DFT results

Sc₄Ti₂C₃S₃ [C2/c]; r2SCAN; average partial charge on scandium by Bader partitioning: 1.73 e; average partial charge on titanium by Bader partitioning: 1.72 e; average partial charge on carbon by Bader partitioning: -2.09 e; average partial charge on sulfur by Bader partitioning: -1.36 e
C₁₈H₁₀Cl₂N₂ [P2₁/c]; r2SCAN+rVV10; average partial charge on carbon by Bader partitioning: 0.09 e; average partial charge on hydrogen by Bader partitioning: 0.16 e; average partial charge on nitrogen by Bader partitioning: -1.34 e; average partial charge on chlorine by Bader partitioning: -0.25 e
chromium antimonate [I4₁md]; r2SCAN+U; average partial charge on chromium by Bader partitioning: 1.94 e; average partial charge on antimony by Bader partitioning: 3.10 e; average partial charge on oxygen by Bader partitioning: -1.26 e
ScPO4 [P6422]; r2SCAN; average partial charge on scandium by Bader partitioning: 2.17 e; average partial charge on phosphorus by Bader partitioning: 3.92 e; average partial charge on oxygen by Bader partitioning: -1.52 e
EuPaIr₂ [Pmmn]; r2SCAN; average partial charge on europium by Bader partitioning: 1.24 e; average partial charge on protactinium by Bader partitioning: 1.64 e; average partial charge on iridium by Bader partitioning: -1.44 e
dizirconium silicide [I4/mmm]; r2SCAN; average partial charge on zirconium by Bader partitioning: 0.99 e; average partial charge on silicon by Bader partitioning: -1.97 e
C₁₅H₁₄O₂ [P-1]; r2SCAN+rVV10; average partial charge on carbon by Bader partitioning: 0.08 e; average partial charge on hydrogen by Bader partitioning: 0.09 e; average partial charge on oxygen by Bader partitioning: -1.20 e
ErGa [Cmcm]; r2SCAN; average partial charge on erbium by Bader partitioning: 1.47 e; average partial charge on gallium by Bader partitioning: -1.47 e